First-principles data

HISS gives GdRu3B2 (space group #191) an electronic DOS in a window of about ±0.4 eV centered on the Fermi energy of 0.311 states/eV per atom, a spin polarisation near the Fermi level of 20.14 % and a highest spin magnetic moment among all atomic sites of 7.274 μ_B.
BLYP gives Cu6BiSbTe8 (space group #38) (remark: doubtful: it includes the strain energy of another functional's geometry) a formation energy referenced to the I-42m phases of Cu3BiTe4 and Cu3SbTe4 of 0.639 meV atom⁻¹.
r2SCAN gives Ca incorporated on the Y sublattice in Mg2YAu (space group #216) (1 out of 8) a substitution energy of 0.62 eV.
HSE06 gives a (1 0 0)-oriented CaPdCuGa2 surface (space group #119) (8.5 Å thick) a theoretical energy gap of 0.00 eV.
PBEsol predicts that Bi2OS2 (space group #36) (remark: doubtful: two programs disagree under PBEsol) has a k at 589 nm of 0.920.
HSE06+D3(BJ) gives BiSbSe3 (space group #31) (remark: doubtful: it includes the strain energy of another functional's geometry) an enthalpy of formation of -0.33 eV atom⁻¹.
HSE06 predicts that a neutral Zr-on-Ru antisite in Zr2RuGe2 (space group P4/mbm) (30-atom cell, from the pure elements) (remark: doubtful: it includes the strain energy of another functional's geometry) has an energy of formation of 2.05 eV.
PBEsol gives a (0 0 1)-oriented Pd5Al2 surface (space group #15) (10.7 Å thick) an electronic DOS in a window of about ±0.2 eV centered on the Fermi energy of 0.432 states/eV per atom.
r2SCAN gives Zr3ScIr6In4 (space group #6) a density of 12.19 g/cm^3, a ⟨d_NN⟩ of 2.736 Å, an a-axis length of 7.771 Å, a cell parameter along the b axis of 4.560 Å, a unit-cell edge length c of 7.888 Å and an angle β between the conventional lattice vectors a and c of 109.7 degrees.
r2SCAN gives a sheet of ScI3 an electron affinity χ of 4.04 eV.
HSE06 predicts that a (100) film of ScMnSi (about 8 Å thick (on the ordered crystal's own axes)) has a net magnetic moment μ of 1.01 μB/atom.
r2SCAN predicts that Hg incorporated on the Ga sublattice (site 3 of 3) in Ga7P3As4 (space group #146) (1 out of 14) has a substitution energy of 2.10 eV.
r2SCAN+SOC gives PtAu2Cu3 (space group #12) an electronic DOS in a window of about ±0.4 eV centered on the Fermi energy of 0.301 states/eV per atom.
r2SCAN predicts that ScPdCuNi3 (space group #160) has an enthalpy of formation of -0.36 eV atom⁻¹.
r2SCAN gives neutral H at an interstitial site in MgHf12Al3 (space group #123) (32-atom host supercell) an electronic DOS in a window of about ±0.4 eV centered on the Fermi energy of 0.729 states/eV per atom.
HSE06 gives a (1 0 0)-oriented ThSi2-type uranium disilicide surface (7.7 Å thick) a theoretical energy gap of 0.00 eV.